First-principles data

DFT (r2SCAN) predicts that Sc2CI2 [R-3m] (started as C2/m) (remark: doubtful: it includes the strain energy of another functional's geometry) has an energy per atom referenced to the P-3m1 structure of 0.53 meV/atom.